copper metasilicate (space group Pmma) (biaxially strained by +0.5% in the (001) plane) was studied in r2SCAN+D3(BJ) (remark: not the ground state), where its lowest optical-branch frequency at the BZ center (negative for an imaginary mode) equals 44.21 cm-1.